First-principles data

DFT-r2SCAN run on trinickel silicide in Pm3̄m, In at the Si position finished: partial charge on indium from Bader analysis = 0.58 e, local magnetic moment on In = 0.02 Bohr magnetons, defect relaxation volume = 8.8 Å^3, shortest indium-nickel distance = 2.55 Å
DFT-r2SCAN run on interstitial Cu at the Σ13 (510)[001] symmetric tilt grain boundary in rock-salt TiN, 0.91 nm² per solute atom (remark: not checked against measurements) finished: E_seg,min (bulk interstitial reference in TiN, negative = bound) = -7.33 eV
LAK ΔSCF on r2SCAN geometries run on amorphous oxide of Ga and Zn in the atomic ratio 1:1, O atom (neighbours Ga at 1.83 Å (which has 4 O), Ga at 1.85 Å (3 O), Zn at 1.99 Å (4 O); 3.44 Å from the defect) at an O vacancy holding one H (charge -1; as H on metal; the missing O was bonded to 2 Ga and 1 Zn; nearest metals Ga at 1.4 Å, Ga at 2.0 Å, Zn at 2.0 Å, Ga at 3.3 Å and Ga at 3.5 Å) (remark: not checked against measurements; a learned potential made the glass; metals trap two of the electrons; includes a lasting rearrangement of the glass; without the cell's charged background, about 0.2 eV higher per unit of positive charge) finished: oxygen 1s core-level binding energy minus its mean value in the film without defects = -0.21 eV
dielectric-dependent range-separated hybrid r2SCAN run on As_Ga in free-standing monolayer GaSe (remark: an unsure charge correction; such values missed their lab check) finished: transition level ε(-/2-) measured from the VBM = 3.23 eV, transition level ε(-/2-) measured down from the CBM = 0.51 eV, ε(-1/-2) vs. vacuum = -3.56 eV
DFT-HSE06 run on orthorhombic SBT in Cmc2₁, Li at an interstitial site (remark: a lower state may be missing; this method missed its lab check) finished: most positive stable charge state = 1 e, lowest stable defect charge state = 0.00 e
rev-vdW-DF2 run on transition state for O diffusion into Si/Ti-terminated TiSi(210), axes b < c < a, the most weakly bound atom of an adsorbed layer of 5.1 O atoms/nm² (5 per cell), with the others left on the surface, between its most stable site up to 2.15 Å deep and that 2.15 to 4.3 Å deep finished: maximum displacement d_max of any host atom in response to all O in the supercell = 0.48 Å, elastic energy stored in the cell's host lattice by all its oxygen atoms = 2.25 eV
HSE06 on r2SCAN+rVV10 geometries run on non-polar orthorhombic (Pbcn) HfO2 with La on 6.25% of the cation sites and compensating vacancies on 1.56% of the O sites, clamped to the polar phase's (001) plane at -1% biaxial strain, in its own lowest orientation, one quasi-random Hf30La2O63 cell (remark: not checked against measurements) finished: calculated bandgap energy (counting any defect levels) = 4.96 eV
r2SCAN with semicore states run on amorphous oxide of In and Zn in the atomic ratio 2:1, O atom (bonded to 2 In and 1 Zn at 1.92 to 2.06 Å), quenched structure 4, no defects (remark: such values missed their lab check; a learned potential made the glass) finished: electric quadrupole coupling constant C_Q of the O-17 nucleus = 4.60 MHz
optB88-vdW on rev-vdW-DF2 geometries run on clean rhenium (0001) surface, ordered monolayer of the phosphonic acid C6H7O3P (R-PO(OH)2 → RPO3H* + ½ H2, R = phenyl), 5.08 × 10¹⁴ molecules/cm², 2 per cell (remark: not checked against measurements) finished: per-molecule reaction energy ΔEr (from the uncoated surface and gaseous reactant, ΔEr < 0 favorable) = -2.93 eV
DFT-r2SCAN run on amorphous Ga₂O₃, O atom (bonded to 2 Ga; to 3 Ga without the defect; 3.18 Å from the defect) at interstitial H (charge -1; as a hydroxyl; nearest metals Ga at 2.5 Å, Ga at 2.5 Å, Ga at 2.7 Å, Ga at 2.9 Å and Ga at 3.1 Å) (remark: such values missed their lab check; a learned potential made the glass; metals trap two of the electrons) finished: electric quadrupole coupling constant C_Q of the O-17 nucleus = 5.30 MHz, asymmetry parameter η of the electric field gradient tensor = 0.36
r2SCAN with semicore states run on amorphous In-Ga-Zn oxide (In:Ga:Zn = 2:1:3), O atom (bonded to 2 In, 1 Ga and 1 Zn at 1.96 to 2.25 Å), defect-free, quenched sample 3 (remark: such values missed their lab check; a learned potential made the glass) finished: electric quadrupole coupling constant C_Q of the O-17 nucleus = 1.65 MHz
PW6B95-D3(BJ)//ωB97X-D3(BJ) run on vapor-phase conversion of TaBr₅ and BCl₃ into TaBr₄Cl and BBrCl₂ by exchange of ligands (remark: not checked against measurements) finished: TS enthalpy at 298 K relative to separated reactants (singlet pathway, step 1 of 2) = -0.7 kJ mol⁻¹